Computed values

At the PET-OMat-S (machine-learned potential) level, tetragonal LaRu2Si2N (I4/mmm) shows a wavenumber of the lowest-lying optical phonon at the Brillouin zone centre (negative if imaginary) of 68.79 1/cm.